Calculated properties

## clean cobalt (0001) surface, ordered monolayer of the thiol C11H24OS (R-SH → RS* + ½ H2, R = 11-hydroxyundecyl), 3.81 molecules per nm², 1 per cell
optB88-vdW on rev-vdW-DF2 geometries results
remark: not checked against measurements
SAM formation energy per molecule vs the unfunctionalized surface and gas-phase precursor (negative if exothermic): -2.91 eV

## clean ruthenium (0001) surface, ordered monolayer of the carboxylic acid C13H10O2 (R-COOH → RCOO* + ½ H2, R = biphenyl-4-yl), 3.97 molecules per nm², 2 per cell
BEEF-vdW on rev-vdW-DF2 geometries results
remark: not checked against measurements
SAM formation energy per molecule vs the unfunctionalized surface and gas-phase precursor (negative if exothermic): -1.60 eV
φ (uncoated substrate): 5.24 eV

## clean gold (111) surface, ordered monolayer of the phosphonic acid C4H11O3P (R-PO(OH)2 → RPO3H* + ½ H2, R = butyl), 3.43 molecules per nm², 1 per cell
optB88-vdW on rev-vdW-DF2 geometries results
remark: not checked against measurements; without the herringbone reconstruction
SAM formation energy per molecule vs the unfunctionalized surface and gas-phase precursor (negative if exothermic): -0.90 eV

## clean molybdenum (110) surface, ordered monolayer of the thiol C6H6S (R-SH → RS* + ½ H2, R = phenyl), 4.77 molecules per nm², 2 per cell
rev-vdW-DF2 results
remark: not checked against measurements
SAM formation energy per molecule vs the unfunctionalized surface and gas-phase precursor (negative if exothermic): -2.79 eV
reaction energy per unit area relative to the uncoated surface and gas-phase molecules (negative = favorable): -13.3 eV/nm²
φ (uncoated substrate): 4.84 eV

## bare monoclinic HfO2(-111), ordered monolayer of the amine C10H6F17N (R-NH2 → RNH2*, R = 1H,1H,2H,2H-perfluorodecyl), 2.29 molecules per nm², 1 per cell
r2SCAN+rVV10 on rev-vdW-DF2 geometries results
remark: not checked against measurements
SAM formation energy per molecule vs the unfunctionalized surface and gas-phase precursor (negative if exothermic): -2.40 eV

## clean silver (111) surface, ordered monolayer of the thiol C12H10S (R-SH → RS* + ½ H2, R = biphenyl-4-yl), 3.97 molecules per nm², 2 per cell
optB88-vdW on rev-vdW-DF2 geometries results
remark: not checked against measurements; without the metal adatoms that real thiolates bind
SAM formation energy per molecule vs the unfunctionalized surface and gas-phase precursor (negative if exothermic): -1.64 eV

## clean copper (100) surface, ordered monolayer of the phosphonic acid C10H6F17O3P (R-PO(OH)2 → RPO3H* + ½ H2, R = 1H,1H,2H,2H-perfluorodecyl), 2.25 molecules per nm², 1 per cell
r2SCAN+rVV10 on rev-vdW-DF2 geometries results
remark: not checked against measurements
SAM formation energy per molecule vs the unfunctionalized surface and gas-phase precursor (negative if exothermic): -2.63 eV
φ (uncoated substrate): 4.65 eV

## clean tantalum (110) surface, ordered monolayer of the thiol C4H10S (R-SH → RS* + ½ H2, R = butyl), 3.72 molecules per nm², 2 per cell
r2SCAN+rVV10 on rev-vdW-DF2 geometries results
remark: not checked against measurements
SAM formation energy per molecule vs the unfunctionalized surface and gas-phase precursor (negative if exothermic): -3.40 eV
φ (uncoated substrate): 5.01 eV

## clean rhodium (111) surface, ordered monolayer of the thiol C4H10S (R-SH → RS* + ½ H2, R = butyl), 4.6 molecules per nm², 2 per cell
r2SCAN+rVV10 on rev-vdW-DF2 geometries results
remark: not checked against measurements
SAM formation energy per molecule vs the unfunctionalized surface and gas-phase precursor (negative if exothermic): -2.38 eV
φ (uncoated substrate): 5.25 eV

## bare anatase TiO2(101), ordered monolayer of the carboxylic acid C13H26O2 (R-COOH → RCOO* + H*, R = dodecyl, H* on a surface anion), 2.58 molecules per nm², 1 per cell
rev-vdW-DF2 results
remark: not checked against measurements
SAM formation energy per molecule vs the unfunctionalized surface and gas-phase precursor (negative if exothermic): -2.15 eV
reaction energy per unit area relative to the uncoated surface and gas-phase molecules (negative = favorable): -5.6 eV/nm²

## unfunctionalized Cu2O(111), ordered monolayer of the phosphonic acid C10H6F17O3P (R-PO(OH)2 → RPO3H* + H*, R = 1H,1H,2H,2H-perfluorodecyl, H* on a surface anion), 1.61 molecules per nm², 1 per cell
r2SCAN+rVV10 on rev-vdW-DF2 geometries results
remark: not checked against measurements; a non-stoichiometric surface may be more stable; protons moved, so the layer isn't quite the equation's product; includes a rearrangement of the surface
SAM formation energy per molecule vs the unfunctionalized surface and gas-phase precursor (negative if exothermic): -3.07 eV

## pristine α-Al2O3(0001), ordered monolayer of the alcohol C10H5F17O (R-OH → RO* + H*, R = 1H,1H,2H,2H-perfluorodecyl, H* on a surface anion), 3.41 molecules per nm², 2 per cell
optB88-vdW on rev-vdW-DF2 geometries results
remark: not checked against measurements
SAM formation energy per molecule vs the unfunctionalized surface and gas-phase precursor (negative if exothermic): -3.04 eV

## Si(111) with every atop Si site capped by one H atom, ordered monolayer of the alkene C14H25F3 (Si-H* + R-CH=CH2 → Si-CH2CH2R*, R = 12,12,12-trifluorododecyl), 3.91 molecules per nm², 2 per cell
BEEF-vdW on rev-vdW-DF2 geometries results
remark: not checked against measurements
SAM formation energy per molecule vs the unfunctionalized surface and gas-phase precursor (negative if exothermic): -1.95 eV

## bare wurtzite ZnO(10-10), ordered monolayer of the phosphonic acid C12H27O3P (R-PO(OH)2 → RPO3H* + H*, R = dodecyl, H* on a surface anion), 2.98 molecules per nm², 1 per cell
optB88-vdW on rev-vdW-DF2 geometries results
remark: not checked against measurements; protons moved, so the layer isn't quite the equation's product
SAM formation energy per molecule vs the unfunctionalized surface and gas-phase precursor (negative if exothermic): -4.45 eV

## clean tungsten (110) surface, ordered monolayer of the sulfonic acid C10H5F17O3S (R-SO3H → RSO3* + ½ H2, R = 1H,1H,2H,2H-perfluorodecyl), 3.54 molecules per nm², 1 per cell
BEEF-vdW on rev-vdW-DF2 geometries results
remark: not checked against measurements
SAM formation energy per molecule vs the unfunctionalized surface and gas-phase precursor (negative if exothermic): -2.83 eV
φ (uncoated substrate): 5.06 eV

## α-cristobalite SiO2(101) with 4.9 single silanols per nm², ordered monolayer of the silanetriol C12H25F3O3Si (O-H* + R-Si(OH)3 → O-Si(OH)2R* + H2O, R = 12,12,12-trifluorododecyl), 4.9 molecules per nm², 2 per cell
optB88-vdW on rev-vdW-DF2 geometries results
remark: not checked against measurements; the silanes aren't cross-linked
SAM formation energy per molecule vs the unfunctionalized surface and gas-phase precursor (negative if exothermic): -2.14 eV

## unfunctionalized TiN(100), ordered monolayer of the thiol C12H26S (R-SH → RS* + ½ H2, R = dodecyl), 3.74 molecules per nm², 1 per cell
rev-vdW-DF2 results
remark: not checked against measurements
SAM formation energy per molecule vs the unfunctionalized surface and gas-phase precursor (negative if exothermic): -2.05 eV
reaction energy per unit area relative to the uncoated surface and gas-phase molecules (negative = favorable): -7.6 eV/nm²
φ (uncoated substrate): 3.20 eV

## Ge(100)-(2×1), with one H on each dimer atom, ordered monolayer of the alkene C8H8 (Ge-H* + R-CH=CH2 → Ge-CH2CH2R*, R = phenyl), 3.13 molecules per nm², 2 per cell
BEEF-vdW on rev-vdW-DF2 geometries results
remark: not checked against measurements
SAM formation energy per molecule vs the unfunctionalized surface and gas-phase precursor (negative if exothermic): -1.18 eV

## pristine (001) facet of monoclinic-phase WO3, ordered monolayer of the amine C4H11N (R-NH2 → RNH2*, R = butyl), 3.69 molecules per nm², 2 per cell
r2SCAN+rVV10 on rev-vdW-DF2 geometries results
remark: not checked against measurements
SAM formation energy per molecule vs the unfunctionalized surface and gas-phase precursor (negative if exothermic): -1.90 eV